First-principles data

Q: What does WC give for Cr2HfTiN4 (space group No. 10) (under +3.6% shear between [100] and [010])?
A: The net magnetic moment is 0.51 μB per atom.